At the transition-state theory on optB88-vdW//r2SCAN+rVV10 level, the reaction N-H* + PCl3 → N-PCl2* + HCl on a-Si3N4 surface bearing 4.3 NH2 groups and 4.3 NH groups per nm² (10 Pa gas pressure, 1.16 nm² cell) (remark: r2SCAN+rVV10 missed its lab check on sticking probabilities; its edge-sharing tetrahedra may be unusually reactive; one patch of a glass that a learned potential made; the adsorbed molecule has a nearly broken bond; the slab has a lower form) shows an Arrhenius activation energy Ea with the adsorbed state as initial state, T = 250 °C of 0.31 eV and a log10 k_fwd (k_fwd in s⁻¹, adsorbed reactant) at 250 °C of 9.4.

At the transition-state theory on optB88-vdW//r2SCAN+rVV10 level, the reaction O-[C3H9Si]* + MoF6 → O-MoF5* + [C3H9Si]F at a full inhibitor layer of (dimethylamino)trimethylsilane (bound by SiMe3(NMe2) + H* → SiC3H9* + C2H7N; 2.8 per nm²) on OH-terminated amorphous SiO2 (4.1 OH nm⁻²) (10 Pa gas pressure, 1.45 nm² cell) (remark: not checked against measurements; one patch of a glass that a learned potential made; the slab has a lower form; with estimated vibrations) shows an Arrhenius activation energy Ea with the adsorbed state as initial state, T = 400 °C of 1.85 eV, a log10 k_fwd (k_fwd in s⁻¹, adsorbed reactant) at 400 °C of -1.5, a log10 of the rate constant of the reverse reaction in s⁻¹ at 400 °C of -1.6 and a log10 of the reaction probability per surface collision at 400 °C of -14.6.